hybrid DFT (HSE06) predicts that NiAs-type beryllium selenide has a theoretical E_g^dir of 3.27 eV and a theoretical band gap with SOC of 1.04 eV. Experiment gives BeSe (adamantine, F-43m) a band gap of 4.3 eV (300 K). Experiment gives BeSe (zincblende, F-43m) a smallest direct gap of 5.5 eV (direct gap at zone centre).